Computed values

non-crystalline In–Ga–Zn oxide with [In]:[Ga]:[Zn] = 4:1:1, In atom (bonded to 6 O; 3.82 Å from the defect) at interstitial H (charge -1; as H on metal; nearest metals In at 1.8 Å, In at 2.0 Å, In at 2.9 Å, In at 3.0 Å and Ga at 3.0 Å)
functional: LAK on r2SCAN geometries
remark: such values missed their lab check, which had only other elements; a learned potential made the glass; usually not the lowest form at this charge
nuclear quadrupole interaction constant C_Q(¹¹⁵In): 268 MHz

amorphous InGaZnO4 of low density (5.53 g/cm³), In atom (bonded to 6 O at 2.13 to 2.55 Å), defect-free, quenched sample 1
functional: LAK on r2SCAN geometries
remark: such values missed their lab check, which had only other elements; a learned potential made the glass; the sign means little, as η is near 1
nuclear quadrupole interaction constant C_Q(¹¹⁵In): 161 MHz

non-crystalline In–Ga–Zn oxide with [In]:[Ga]:[Zn] = 10:1:1, In atom (bonded to 5 O; 3.89 Å from the defect) at an O vacancy (charge +2; the missing O was bonded to 4 In; nearest metals In at 2.2 Å, In at 2.5 Å, In at 2.6 Å, In at 2.6 Å and In at 3.7 Å)
functional: LAK on r2SCAN geometries
remark: such values missed their lab check, which had only other elements; a learned potential made the glass
nuclear quadrupole interaction constant C_Q(¹¹⁵In): -83 MHz

a-InGaO (In:Ga = 2:1), In atom (bonded to 6 O at 2.10 to 2.56 Å), pristine structure from quench run 2
functional: r2SCAN with semicore states
remark: such values missed their lab check, which had only other elements; a learned potential made the glass
nuclear quadrupole interaction constant C_Q(¹¹⁵In): 112 MHz

glassy In2O3, In atom (bonded to 5 O at 2.08 to 2.23 Å) (the higher in coupling of 2 such), pristine structure from quench run 2
functional: HSE06 on r2SCAN geometries
remark: such values missed their lab check, which had only other elements; a learned potential made the glass
nuclear quadrupole interaction constant C_Q(¹¹⁵In): -147 MHz

non-crystalline In–Ga–Zn oxide with [In]:[Ga]:[Zn] = 3:1:1, In atom (bonded to 5 O; 2.67 Å from the defect) at an O vacancy holding one H (charge +1; as H on metal; the missing O was bonded to 3 In and 1 Ga; nearest metals Ga at 1.7 Å, In at 2.3 Å, In at 2.6 Å, In at 2.7 Å and In at 3.3 Å)
functional: LAK on r2SCAN geometries
remark: such values missed their lab check, which had only other elements; a learned potential made the glass
nuclear quadrupole interaction constant C_Q(¹¹⁵In): -404 MHz

non-crystalline In–Ga–Zn oxide with [In]:[Ga]:[Zn] = 4:2:3, In atom (bonded to 5 O; 2.93 Å from the defect) at interstitial H (charge -1; as H on metal; nearest metals In at 1.8 Å, Zn at 1.8 Å, Ga at 2.8 Å, In at 2.9 Å and Zn at 3.0 Å)
functional: LAK on r2SCAN geometries
remark: such values missed their lab check, which had only other elements; a learned potential made the glass; usually not the lowest form at this charge
nuclear quadrupole interaction constant C_Q(¹¹⁵In): -303 MHz

a-InGaO (In:Ga = 1:1), In atom (bonded to 6 O at 2.06 to 2.43 Å), pristine structure from quench run 2
functional: LAK on r2SCAN geometries
remark: such values missed their lab check, which had only other elements; a learned potential made the glass
nuclear quadrupole interaction constant C_Q(¹¹⁵In): -210 MHz

amorphous In-Ga-Zn oxide (In:Ga:Zn = 2:2:1), In atom (bonded to 5 O; 2.74 Å from the defect) at interstitial H (charge +1; as a hydroxyl; nearest metals Ga at 2.5 Å, In at 2.7 Å, Ga at 2.8 Å, Zn at 2.8 Å and In at 2.9 Å)
functional: HSE06 on r2SCAN geometries
remark: such values missed their lab check, which had only other elements; a learned potential made the glass; the sign means little, as η is near 1
nuclear quadrupole interaction constant C_Q(¹¹⁵In): 280 MHz

non-crystalline In–Ga–Zn oxide with [In]:[Ga]:[Zn] = 3:2:1, In atom (neighbours O at 2.07, 2.10, 2.11, 2.13 and 2.34 Å; nearest metal Zn at 2.94 Å; 2.56 Å from the defect) at interstitial H (charge +1; as a hydroxyl; nearest metals In at 2.6 Å, Ga at 2.6 Å, In at 2.8 Å, In at 3.1 Å and In at 3.1 Å)
functional: LAK on r2SCAN geometries
remark: such values missed their lab check, which had only other elements; a learned potential made the glass; includes a lasting rearrangement of the glass
nuclear quadrupole interaction constant C_Q(¹¹⁵In): 106 MHz
quadrupolar asymmetry parameter η_Q: 0.63

amorphous In-Ga-Zn oxide (In:Ga:Zn = 1:1:2), In atom (neighbours O at 2.14, 2.16, 2.17, 2.23, 2.28 and 2.31 Å; nearest metal Zn at 2.79 Å; 3.24 Å from the defect) at interstitial H (charge +1; as a hydroxyl; nearest metals Zn at 2.3 Å, Ga at 2.4 Å, Ga at 2.7 Å, Zn at 2.9 Å and Zn at 3.1 Å)
functional: LAK on r2SCAN geometries
remark: such values missed their lab check, which had only other elements; a learned potential made the glass; includes a lasting rearrangement of the glass
nuclear quadrupole interaction constant C_Q(¹¹⁵In): -111 MHz
quadrupolar asymmetry parameter η_Q: 0.67

amorphous In-Ga-Zn oxide (In:Ga:Zn = 2:1:2), In atom (bonded to 6 O at 2.08 to 2.40 Å), defect-free, quenched sample 1
functional: HSE06 on r2SCAN geometries
remark: such values missed their lab check, which had only other elements; a learned potential made the glass
nuclear quadrupole interaction constant C_Q(¹¹⁵In): 251 MHz

a-InZnO (In:Zn = 1:3), In atom (bonded to 6 O; 3.02 Å from the defect) at interstitial H (charge -1; as a hydroxyl; nearest metals Zn at 2.6 Å, In at 2.7 Å, In at 2.8 Å, Zn at 2.9 Å and Zn at 2.9 Å)
functional: LAK on r2SCAN geometries
remark: such values missed their lab check, which had only other elements; a learned potential made the glass; it may ionize in a larger cell; metals trap two of the electrons, and in HSE06 such forms are almost never as stable as charge +1
nuclear quadrupole interaction constant C_Q(¹¹⁵In): 267 MHz

non-crystalline In–Ga–Zn oxide with [In]:[Ga]:[Zn] = 2:1:1, In atom (bonded to 5 O; 3.34 Å from the defect) at interstitial H (charge +1; as a hydroxyl; nearest metals Zn at 2.4 Å, Ga at 2.5 Å, In at 2.6 Å, In at 2.7 Å and In at 2.7 Å)
functional: LAK on r2SCAN geometries
remark: such values missed their lab check, which had only other elements; a learned potential made the glass
nuclear quadrupole interaction constant C_Q(¹¹⁵In): 195 MHz

non-crystalline In–Ga–Zn oxide with [In]:[Ga]:[Zn] = 5:1:3, In atom (bonded to 6 O; 3.91 Å from the defect) at an O vacancy (charge 0; the missing O was bonded to 2 In and 1 Zn; nearest metals In at 1.4 Å, In at 2.1 Å, Zn at 2.2 Å, In at 3.2 Å and Zn at 3.3 Å)
functional: r²SCAN
remark: such values missed their lab check, which had only other elements; a learned potential made the glass
nuclear quadrupole interaction constant C_Q(¹¹⁵In): 186 MHz
quadrupolar asymmetry parameter η_Q: 0.50

amorphous In-Ga-Zn oxide (In:Ga:Zn = 5:1:6), In atom (bonded to 5 O; to 6 O without the defect; 3.45 Å from the defect) at an O vacancy holding one H (charge +1; as H on metal; the missing O was bonded to 1 In, 1 Ga and 1 Zn; nearest metals Zn at 1.8 Å, Ga at 2.0 Å, In at 2.7 Å, Zn at 3.3 Å and Zn at 3.4 Å)
functional: LAK on r2SCAN geometries
remark: such values missed their lab check, which had only other elements; a learned potential made the glass
nuclear quadrupole interaction constant C_Q(¹¹⁵In): -208 MHz